DFT results

* NiCu (Pm-3m): DFT (r2SCAN) (remark: doubtful: it includes the strain energy of another functional's geometry) total energy with respect to the P4/mmm structure 36.67 meV/atom
* Sr2SnTiO6 (P4/mmm), starting from the P4mm structure: rigid-ion Morse (force field) total energy with respect to the P4/mmm structure 0.00 meV/atom
* Ca2ZrTiO6 (R3m): revTPSS (remark: doubtful: it includes the strain energy of another functional's geometry) total energy with respect to the P4/mmm structure -35.18 meV/atom
* BaPd2P2 (I4/mmm), started as C2/m: DFT (PBE) total energy with respect to the P4/mmm structure 32.90 meV/atom
* PbBi (Pm-3m): DFT (PBE) (remark: doubtful) total energy with respect to the P4/mmm structure 11.33 meV/atom
* AgIn (P4/mmm), relaxed from Cmmm: PET-OMat-S (machine-learned potential) total energy with respect to the P4/mmm structure 0.00 meV/atom
* Sr2PbTiO6 (I4/m): rSCAN (remark: doubtful: it includes the strain energy of another functional's geometry) total energy with respect to the P4/mmm structure -74.64 meV/atom
* Sr2InTaO6 (C2/m): DFT (LDA) (remark: doubtful: it includes the strain energy of another functional's geometry) total energy with respect to the P4/mmm structure -101.5 meV/atom